Crystal  System  Method  Remark  Result
antipolar Pbca phase of HfO2 with La substituted on 12.5% of the cation sites and 3.12% of the O sites vacant for charge compensation  ε_xx = ε_yy = 0% referred to the polar phase's (001) plane, this phase's own lowest-energy orientation, one SQS realization, Hf28La4O62  HSE06 on r2SCAN+rVV10 geometries  not checked against measurements  theoretical band gap (counting any defect levels) 5.44 eV
antipolar Pbca phase of HfO2 with Y substituted on 6.25% of the cation sites and 1.56% of the O sites vacant for charge compensation  ε_xx = ε_yy = +3% referred to the polar phase's (111) plane, this phase's own lowest-energy orientation, one SQS realization, Hf30Y2O63  PBEsol  not checked against measurements  theoretical band gap (counting any defect levels) 4.01 eV
Mg-Hf co-doped h-BN-like AlN (8.33% Mg, 8.33% Hf of cation sites), constrained to be planar  epitaxial constraint: wurtzite-phase (0001), biaxial strain -1%, single quasirandom configuration, Al40Mg4Hf4N48  r2SCAN  the same calculation in HSE06 missed its lab check  theoretical band gap (counting any defect levels) 2.38 eV
perovskite BaZrO3 with 2 Gd for Ba and 1 Ba vacancy in 8 formula units  lowest arrangement found, stress-free, space group Pmm2  HSE06 on r2SCAN+rVV10 geometries  not checked against measurements; 4f levels left out  theoretical band gap 5.08 eV
antipolar Pbca phase of HfO2 with Al substituted on 12.5% of the cation sites and 3.12% of the O sites vacant for charge compensation  ε_xx = ε_yy = 0% referred to the polar phase's (111) plane, this phase's own lowest-energy orientation, one SQS realization, Hf28Al4O62  LDA  not checked against measurements  theoretical band gap (counting any defect levels) 3.94 eV
o-ZrO2 (Pca2₁, polar)  coherent with the (011) plane of the polar phase at +3% biaxial strain, in its own most stable orientation  LDA  not checked against measurements  theoretical band gap 3.80 eV
La,Ta-codoped polar orthorhombic HfO2 (Pca2₁) with 6.25% La and 6.25% Ta on the cation sites  ε_xx = ε_yy = 0% referred to the polar phase's (001) plane, this phase's own lowest-energy orientation, one SQS realization, Hf28La2Ta2O64  PBEsol  not checked against measurements  theoretical band gap (counting any defect levels) 3.67 eV
Mg-doped polar orthorhombic HfO2 (Pca2₁) with Mg on 6.25% of cation sites and charge-compensating vacancies on 3.12% of O sites  (001) film, ε_xx = ε_yy = -2%, single SQS cell (Hf30Mg2O62)  HSE06 on r2SCAN+rVV10 geometries  not checked against measurements  theoretical band gap (counting any defect levels) 5.50 eV
antipolar Pbca phase of HfO2 with Sc substituted on 6.25% of the cation sites and 1.56% of the O sites vacant for charge compensation  ε_xx = ε_yy = 0% referred to the polar phase's (001) plane, this phase's own lowest-energy orientation, one SQS realization, Hf30Sc2O63  HSE06 on r2SCAN+rVV10 geometries  not checked against measurements  theoretical band gap (counting any defect levels) 5.12 eV
perovskite superlattice with SrZrO3 and BaZrO3 layered parallel to the (001) plane  layers alternately 1 and 1 cation planes thick, unstressed cell, SG P21/m  HSE06 on r2SCAN+rVV10 geometries  not checked against measurements; its symmetry isn't settled  theoretical band gap 4.99 eV
gadolinium-doped tetragonal HfO2 (space group P42/nmc) with Gd on 6.25% of its cation sites and compensating vacancies on 1.56% of its O sites  ε_xx = ε_yy = -1% referred to the polar phase's (001) plane, this phase's own lowest-energy orientation, one SQS realization, Hf30Gd2O63  HSE06 on r2SCAN+rVV10 geometries  not checked against measurements; the tetragonal cell is distorted, and is tetragonal only on average; 4f levels left out  theoretical band gap (counting any defect levels) 6.15 eV
(Zn, Zr)-codoped w-AlN with Zn on 16.7% and Zr on 16.7% of cation sites  (0001)-oriented film at -1% biaxial strain, single Al32Zn8Zr8N48 special quasirandom structure, lowest unconstrained polarization-switching path found for 48 formula units  HSE06 on r2SCAN+rVV10 geometries  -  theoretical band gap (at the transition state) 2.95 eV
europium-doped tetragonal ZrO2 (space group P42/nmc) with Eu on 6.25% of its cation sites and compensating vacancies on 1.56% of its O sites  zero external stress, random alloy modelled by one Zr30Eu2O63 SQS  HSE06  not checked against measurements; 4f levels left out  theoretical band gap (counting any defect levels) 5.68 eV
antipolar orthorhombic (Pbca) HfO2 with Er on 6.25% of the cation sites and compensating vacancies on 1.56% of the O sites  clamped to the polar phase's (111) plane at 0% biaxial strain, in its own lowest orientation, one quasi-random Hf30Er2O63 cell  r2SCAN+rVV10  not checked against measurements; 4f levels left out  theoretical band gap (counting any defect levels) 4.38 eV
polar orthorhombic (Pca21) ZrO2 with Ti on 12.5% of the cation sites  clamped to the polar phase's (001) plane at -2% biaxial strain, in its own lowest orientation, one quasi-random Zr28Ti4O64 cell  r2SCAN+rVV10  not checked against measurements  theoretical band gap (counting any defect levels) 3.36 eV
Li-P co-doped h-BN-like AlN (4.17% Li, 4.17% P of cation sites), constrained to be planar  zero external stress, random alloy modelled by one Al44Li2P2N48 SQS  PBEsol  the same calculation in HSE06 missed its lab check  theoretical band gap (counting any defect levels) 2.39 eV
monoclinic (P21/c) HfO2 with Sr on 3.12% of the cation sites and Nb on 6.25% of the cation sites  stress-free, one quasi-random Hf29Nb2SrO64 cell  HSE06  not checked against measurements  theoretical band gap (counting any defect levels) 4.61 eV
zincblende ZnO with 8.33% of the anion sites occupied by S  unstrained Zn48O44S4 supercell  HSE06 on r2SCAN+rVV10 geometries  this method missed its lab check  theoretical band gap (counting any defect levels) 2.19 eV
wurtzite ZnO doped with Sc (12.5% of cation sites), charge-compensated by cation vacancies (6.25% of cation sites)  cell relaxed to zero stress, single Zn39Sc6O48 SQS, lowest-energy polarization inversion path found with no imposed uniformity, 48 f.u.  HSE06 on r2SCAN+rVV10 geometries  -  theoretical band gap (at the transition state) 3.17 eV
AlN:As (wurtzite, 2.08% of anion sites substituted)  unstrained Al48N47As supercell  LDA  the same calculation in HSE06 missed its lab check  theoretical band gap (counting any defect levels) 3.29 eV
ZnO:S (wurtzite, 4.17% of anion sites substituted)  lowest unconstrained ferroelectric switching pathway identified for 48 f.u., Zn48O46S2 supercell, zero external stress  HSE06 on r2SCAN+rVV10 geometries  -  theoretical band gap (at the transition state) 2.49 eV
bilayer of ZrSSe (Se-Zr-S from the bottom) on SnSe2 in AbC AcB stacking  sites labeled bottom to top, uppercase for anions and lowercase for cations, strained to the same lattice parameter  rev-vdW-DF2  not checked against measurements  theoretical band gap 0.55 eV
HfSSe-on-HfSe2 bilayer, AbC AbC stacked, with the HfSSe layer ordered Se-Hf-S upward  sites labeled bottom to top, uppercase for anions and lowercase for cations, strained to the same lattice parameter  HSE06 on r2SCAN+rVV10 geometries  not checked against measurements  theoretical band gap 1.14 eV
Nd/Al co-doped BaTiO3 perovskite (4 Nd replacing Ba and 4 Al replacing Ti per 8 f.u.)  one SQS realization, σ = 0, space group Cc  DD-PBE0 on r2SCAN+rVV10 geometries  not checked against measurements; 4f levels left out  theoretical band gap 3.96 eV
(Be, Zr)-codoped w-GaN with Be on 16.7% and Zr on 16.7% of cation sites  no applied stress, one quasirandom Ga32Be8Zr8N48 supercell, single-domain homogeneous reversal by way of the h-BN-type structure  HSE06 on r2SCAN+rVV10 geometries  -  theoretical band gap (at the transition state) 2.24 eV
Tb-doped polar orthorhombic Hf0.5Zr0.5O2 (Pca2₁) with Tb on 18.8% of cation sites and charge-compensating vacancies on 4.69% of O sites  zero external stress, random alloy modelled by one Hf13Zr13Tb6O61 SQS  HSE06  not checked against measurements; the polar phase is strongly distorted; a more distorted form of the stress-free polar phase is lower; 4f levels left out  theoretical band gap (counting any defect levels) 5.36 eV
antipolar Pbca phase of ZrO2 with Lu substituted on 6.25% of the cation sites and 1.56% of the O sites vacant for charge compensation  ε_xx = ε_yy = 0% referred to the polar phase's (111) plane, this phase's own lowest-energy orientation, one SQS realization, Zr30Lu2O63  PBEsol  not checked against measurements  theoretical band gap (counting any defect levels) 3.42 eV
head-to-tail 90° domain boundary parallel to (011) in orthorhombic Hf0.5Zr0.5O2 (space group Pca21)  a twin that exchanges b and c, by the operation (a,c,-b), cations ordered in planes that alternate along a  r2SCAN+rVV10  not checked against measurements  theoretical band gap (of a single domain, on the supercell's k-mesh) 4.59 eV; theoretical band gap (with the walls, on the supercell's k-mesh) 4.21 eV; valence band edge relative to a single domain's 0.06 eV; conduction band edge relative to a single domain's -0.32 eV; size of the potential step across the wall 0.38 eV
ZB ZnO containing aluminum dopants on 12.5% of cation sites and compensating cation vacancies at a site fraction of 6.25%  zero external stress, random alloy modelled by one Zn39Al6O48 SQS  HSE06 on r2SCAN+rVV10 geometries  this method missed its lab check  theoretical band gap (counting any defect levels) 2.38 eV
Er-doped monoclinic Hf0.5Zr0.5O2 (P21/c) with Er on 6.25% of cation sites and charge-compensating vacancies on 1.56% of O sites  ε_xx = ε_yy = +2% referred to the polar phase's (001) plane, this phase's own lowest-energy orientation, one SQS realization, Hf15Zr15Er2O63  r2SCAN  not checked against measurements; 4f levels left out  theoretical band gap (counting any defect levels) 4.16 eV
wurtzite Zn0.67Mg0.33O doped with Al (12.5% of cation sites), charge-compensated by cation vacancies (6.25% of cation sites)  no applied stress, one quasirandom Zn23Mg16Al6O48 supercell, single-domain homogeneous reversal by way of the h-BN-type structure  HSE06 on r2SCAN+rVV10 geometries  -  theoretical band gap (at the transition state) 3.35 eV
Ga-doped polar orthorhombic Hf0.25Zr0.75O2 (Pca2₁) with Ga on 12.5% of cation sites and charge-compensating vacancies on 3.12% of O sites  cell relaxed to zero stress, single Zr21Hf7Ga4O62 SQS, lowest-energy polarization inversion path found with no imposed uniformity, 32 f.u.  HSE06 on r2SCAN+rVV10 geometries  the polar phase is strongly distorted  theoretical band gap (at the transition state) 5.14 eV